A sheet of ZrSnS4 [P2/m] (2 layers) was studied in DFT-LDA, where its electron affinity equals 6.7 eV.
a (010)-oriented Sc3InAlN5 surface [Imm2] (4.5 Å slab) was studied in DFT (PBEsol), where its electron affinity equals 2.9 eV.
Within PBE+D3(BJ), an atomically thin sheet of InGaSSe [Cm] (1-layer) (remark: doubtful) is found to have an electron affinity of 4.1 eV.
In experiments on Ta2O5 (phase not stated), the electron affinity is 3.3 eV. a (010)-oriented Ta2O5 surface [Cmmm] (19.5 Å slab) was studied in DFT (PBEsol), where its electron affinity equals 4.8 eV.